According to PBEsol, monoclinic MgCrO₄ in P2₁/c, No. 14 (using the MgMoO₄ cell parameters) (remark: without LO-TO splitting) has a top zone-centre optical mode of 978 1/cm.

According to vdW-DF-C09, trigonal PtZn₂ in P3̄m1, No. 164 (using the PtAu₂ cell parameters) (remark: without LO-TO splitting) has a top zone-centre optical mode of 155 1/cm.